First-principles data

Within DFT (LDA), NaTaO₃ (perovskite) ((001) film at -3% biaxial strain, space group Pna21, pseudocubic axes a ≤ b) (remark: not checked against measurements; the cell is polar, so this may be a frozen ferroelectric's response; the soft mode is very sensitive to the pseudopotentials) is found to have a polarization P from ionic displacements and formal charges of 9.4 μC/cm².

gaseous SiH2(NHtBu) (name: (tert-butylamido)dihydridosilicon) was studied in ωB97M-V//ωB97X-D3(BJ) (remark: not checked against measurements), where its VIE equals 7.01 eV, its adiabatic ionization energy equals 6.11 eV, its EA_vert equals 0.36 eV, its EA (adiabatic) equals 1.17 eV and its vertical detachment energy (VDE) of the anion equals 1.88 eV.

solid In2(dmap)2(Me)4 (molecular crystal, space group P21/c, 4 formula units per primitive cell, an ordered model of a disordered crystal) was studied in rev-vdW-DF2, where its shortest intermolecular In···C distance equals 4.11 Å.

An O atom (bonded to 1 In and 2 Zn at 1.87 to 2.09 Å) in amorphous InGaZnO₄ with a low mass density of 5.24 g cm⁻³ (quenched structure 1, no defects) was studied in HSE06 on r2SCAN geometries (remark: such values missed their lab check; a learned potential made the glass), where its ¹⁷O C_Q equals 5.65 MHz.

interstitial H in amorphous Ga-Zn oxide (Ga:Zn = 1:2) (156-atom sample no. 7, Fermi level at the conduction band minimum, against ½H2) was studied in DFT-HSE06 (remark: a learned potential made the glass; not checked against measurements; includes a lasting rearrangement of the glass), where its formation energy of a hydroxyl with two nearby trapped electrons at the most stable site in charge state -1 equals 0.04 eV.

Within CCSD(T)//PBE0-D3(BJ), the gas-phase reaction Hf(NMe2)3(O2CH) → HfH(NMe2)3 + CO2 (remark: not checked against measurements) is found to have a one-step enthalpic barrier at 298 K of 189.3 kJ mol⁻¹.

An O atom (bonded to 1 In and 2 Zn at 1.89 to 2.10 Å) in amorphous In-Zn oxide (In:Zn = 1:3) (defect-free, quenched sample 2) was studied in HSE06 on r2SCAN geometries (remark: such values missed their lab check; a learned potential made the glass), where its ¹⁷O C_Q equals 5.06 MHz.

Within HSE06 (partly with r2SCAN force constants) + T-matrix and Boltzmann transport, a substitutional H dopant in diamond (carbon) (charge state 0, 1 unpaired spin, H displaced from the lattice site) (remark: the same calculation in r2SCAN missed its lab check; leaves out scattering by the defect's spin or reorientation; from a small supercell, whose images affect the defect strongly) is found to have a defect concentration for a 10% reduction in lattice thermal conductivity at 300 K of 2e+18 per cm³ and a defect concentration for a 50% reduction in lattice thermal conductivity at 300 K of 2.7e+19 per cm³.

the gas-phase dissociative electron attachment e⁻ + W(CO)4(NCMe) → W(CO)3(NCMe)⁻ + CO (NCMe: acetonitrile) was studied in r2SCAN-D4//ωB97X-D3(BJ) (remark: not checked against measurements), where its thermodynamic threshold energy at 0 K equals 0.26 eV.

Within HSE06//r2SCAN+rVV10, Si(111), with one Cl on each top Si atom, after replacing 0.9 Cl per nm² by F (1.15 nm² cell) (remark: r2SCAN+rVV10 missed its lab check on level shifts) is found to have a shift of the vacuum level from the unmodified surface, relative to the potential deep in the slab of 0.07 eV.

Within LAK on r2SCAN geometries, an O atom (bonded to 1 Ga and 2 Zn at 1.83 to 1.95 Å) in amorphous In-Ga-Zn oxide (In:Ga:Zn = 1:3:2) (defect-free, quenched sample 5) (remark: such values missed their lab check; a learned potential made the glass) is found to have a ¹⁷O C_Q of 5.02 MHz.

Within HSE06 on r2SCAN geometries, an H atom (of a hydroxyl; nearest O at 1.012 and 2.56 Å; its O has Ga at 1.88 Å (which has 5 O), Ga at 1.92 Å (5 O)) at interstitial H (charge -1; as a hydroxyl; nearest metals Ga at 2.0 Å, Ga at 2.5 Å, Ga at 2.5 Å, Ga at 3.1 Å and Ga at 3.7 Å) in Ga₂O₃ in the amorphous phase (remark: such values missed their lab check, which had only other elements; a learned potential made the glass; metals trap two of the electrons, and in HSE06 such forms are almost never as stable as charge +1) is found to have a NQCC C_Q for ²H of 0.189 MHz and an EFG asymmetry parameter η of 0.08.